Computed values

Task: estimate the r²SCAN+rVV10 result for glassy Zr0.85Ti0.15Ox (remark: a learned potential made the glass).
Answer: density 5.314 g cm⁻³, Young's modulus 142.605 GPa, average number of nearest neighbors per cation 6.505, average bond length 2.108 Å and formation energy relative to the pure elements -3.610 eV atom⁻¹

Q: What does r²SCAN with HSE06's shift give for glassy silicon-carbon-hydrogen (77 at.% Si, 16 at.% C and 7 at.% H, 2.175 g/cm3) (remark: a learned potential made the glass; this method failed a lab check: refractive index)?
A: The n (λ = 633 nm) is 3.551.